Calculated properties

r2SCAN+rVV10 predicts that a film of WC-type MoP(0001) on fcc Co(111), fit 2 has a separation work of 5.01 J/m^2, a shortest interfacial contact distance of 2.43 Å and a Φ(film) − Φ(substrate) of -0.996 eV.
r2SCAN+rVV10 gives two-layer Mg2Al2Se5 (remark: this method failed a lab check: work of separation) an interfacial work of separation of 0.240 J/m^2.